Calculations on holes in Mg$_{3}$Ta$_{2}$O$_{8}$ [C2/c] with r²SCAN with spin–orbit coupling yield a thermopower at 300 K for a doping level of 1e+18 cm⁻³ of 731 μV K⁻¹, a thermopower at 300 K for a doping level of 1e+19 cm⁻³ of 533 μV K⁻¹, a thermopower at 300 K for a doping level of 1e+20 cm⁻³ of 336 μV K⁻¹ and a thermopower at 300 K for a doping level of 1e+21 cm⁻³ of 153 μV K⁻¹.